## cubic PuSe (plutonium selenide) [#221]
vdW-DF-cx+SOC results
magnetic moment: 2.8 μB per atom

## trigonal AgCo4W3 [#156], lattice fixed to that of Ti3Co4Ag
DFT-PBEsol results
magnetic moment: 0.5 μB per atom